compound & symmetry & theory & result \\
\hline
hexagonal CaCo2Ga9 & P6/mmm, No. 191 & r2SCAN & real part of the relative permittivity at 633 nm 4.5; Im(ε) at 633 nm 37 \\
Sr2NiPd3Sb4 & P-4m2 & r2SCAN & density of states at the Fermi level 0.46 per eV per atom \\
triclinic Ti2Ta & P-1, No. 2 & r2SCAN & n(Ti 3d) per atom summed over filled states 2.9; centre of gravity of the occupied Ti 3d states with respect to the Fermi energy -1.25 eV; n(Ta 5d) per atom summed over filled states 4.1; centre of gravity of the occupied Ta 5d states with respect to the Fermi energy -1.78 eV \\
Hf2TiIr3 & Immm & r2SCAN & bare plasma frequency ωpl 3.77 eV; r.m.s. Fermi speed 5.08 ×10⁵ m/s; ρλ 18.9 ×10⁻¹⁶ Ω m²; smallest intraband plasma frequency 2.58 eV; plasma frequency along the direction where it is highest 4.28 eV; electrical resistivity times electron mean free path (ρ·λ) for transport along the best axis 15.1 ×10⁻¹⁶ Ω m² \\
NaCl-type protactinium mononitride & - & r2SCAN & C11 441 GPa; C12 130 GPa; C44 75.2 GPa \\
hexagonal Hf3Ti3GaSb2 & P-62m, No. 189 & r2SCAN & imaginary part of the interband dielectric function at 3 eV 15; imaginary part of the interband dielectric function at 5 eV 8.3 \\
Eu2MgIrO6 & P21/c & r2SCAN & formation energy -2.49 eV atom⁻¹ \\
GdCl3 & Cmcm & r²SCAN+rVV10 & average spin moment per Gd atom including induced moments 7 Bohr magnetons \\
rhombohedral CaMg4Zn2 & R-3m, No. 166 & r2SCAN & reflectance at a wavelength of 450 nm 69 %; reflectance at a wavelength of 550 nm 73 %; reflectance at a wavelength of 633 nm 75 %; reflectance at a wavelength of 650 nm 76 % \\
monoclinic calcium dicarbide-III & - & r2SCAN & density-of-states mass of conduction electrons 0.99 mₑ; effective density of states in the conduction band at room temperature 2.5e+19 per cm³; CB1–CB2 separation 2.09 eV; effective mass (holes) 3.9 mₑ; valence-band density-of-states effective mass 7.4 mₑ; Nv at room temperature 5e+20 per cm³ \\
tetragonal Au6InSb & P4/mmm, No. 123 & r2SCAN & Bader volume averaged over Au sites 19.5 Å^3; Bader volume averaged over In sites 15.2 Å^3; Bader volume averaged over Sb sites 19.9 Å^3 \\
monoclinic Ag2Mo2O5(SeO3)2 & C2/c, No. 15 & r2SCAN & convex hull distance ΔE_hull 0.0 meV atom⁻¹; cohesive energy per atom 4.44 eV atom⁻¹; theoretical density 5.29 g/cm³ \\
C-type chromium(III) metaphosphate & - & r²SCAN+U & CBM effective mass 36.00 mₑ \\
CeAu2Al2 & P4/nmm & r2SCAN & absolute local spin moment on Ce including SOC 0.98 Bohr magnetons \\
orthorhombic Mn3C (trimanganese carbide) & Cmcm, No. 63 & r2SCAN & C11 261 GPa; C12 44.5 GPa; C13 100 GPa; C22 172 GPa; C23 61.3 GPa; C33 167 GPa \\
monoclinic KFeHfS3 & P21/m, No. 11 & r2SCAN & shortest Fe–S distance 2.31 Å; shortest Hf–S distance 2.54 Å; shortest K–S distance 3.17 Å \\
monoclinic KScBr4 & C2/c, No. 15 & r²SCAN+rVV10 & convex hull distance ΔE_hull 43 meV atom⁻¹; cohesive energy per atom 3.78 eV atom⁻¹; theoretical density 3.44 g/cm³ \\
CrUOSe2 & C2/m & HSE06 & computed E_gap 0.00 eV \\
tetragonal ZrPdPtAu & I-4m2, No. 119 & r2SCAN & C11 260 GPa; C12 166 GPa; C13 154 GPa; C33 289 GPa; C44 93.6 GPa; C66 103 GPa \\
Rh6In3Sn2B2 & P-62m & r2SCAN & n(Rh 4d) per atom summed over filled states 8.3; centre of gravity of the occupied Rh 4d states with respect to the Fermi energy -2.60 eV; n(In 5s) per atom summed over filled states 1.1; centre of gravity of the occupied In 5s states with respect to the Fermi energy -5.74 eV; n(In 5p) per atom summed over filled states 1.9; centre of gravity of the occupied In 5p states with respect to the Fermi energy -3.69 eV \\
rhombohedral Cs3Zr7BCl20 & R-3c, No. 167 & r²SCAN+rVV10 & shortest Zr–B distance 2.31 Å; shortest Zr–Cl distance 2.37 Å; shortest Cs–Cl distance 3.51 Å \\
Sc3RhPd2 & P4/mmm & r2SCAN & spectral width of the hyperbolic regime 0.00 eV; mean imaginary dielectric constant ε₂ due to interband transitions at wavelengths of 800 to 2500 nm 20 \\
Sc6SnSe5 & C2/m & r2SCAN & Sc-3d N(EF) per eV per Sc atom 0.89; Sn-5s N(EF) per eV per Sn atom 0.004; Sn-5p N(EF) per eV per Sn atom 0.16; Se-4p N(EF) per eV per Se atom 0.060 \\
hexagonal LaZnAsN & P63mc, No. 186 & r2SCAN & ⟨q_Bader⟩(La) 1.85 e; ⟨q_Bader⟩(Zn) 0.64 e; ⟨q_Bader⟩(As) -0.94 e; ⟨q_Bader⟩(N) -1.55 e \\